Computed values

Calculations on tetragonal Be12Pt (I4/mmm, No. 139) with PET-OMat-S (machine-learned potential) yield a ΔEf of -0.13 eV per atom. Calculations on TaVRe (Imma) with PET-MAD-S 1.6 (machine-learned potential) yield an atomic volume of 15.6 Å^3/atom. Calculations on rhombohedral TiSiC2 (R3m, No. 160) (uniaxial strain ε = -1.6% along [0001]) with r2SCAN+D3(BJ)-ATM yield an atomic volume of 11.5 Å^3/atom. With DFT-LDA, we obtain for trigonal VS2 (P-3m1, No. 164) (+2.4% equibiaxial strain in (0001)) an atomic volume of 16.0 Å^3/atom.